First-principles data

Compound  Symmetry  System  Theory  Result  measured
MoCrN  P4/nmm  -  r²SCAN  ΔE_f -0.26 eV/atom  -
Pd₂Ni  I4/mmm  uniaxially strained by +3% along [001]  BLYP  electronic density of states near the Fermi level (within about 0.2 eV) 1.478 states/eV per atom; mean Fermi speed 2.856 10⁵ m/s; degree of spin polarisation around E_F -69.74 %; largest single-site spin moment (m_max) 0.822 μB  -
CoPdGe₄  R-3m  biaxially strained by -3% in the (0001) plane, cell otherwise fixed  LDA  electronic density of states near the Fermi level (within about 0.2 eV) 0.343 states/eV per atom  -
SnO₂ (tin dioxide)  Ima2  -  LDA  calculated bandgap energy 2.29 eV  SnO2 (rutile, P42/mnm): band gap 3.7 eV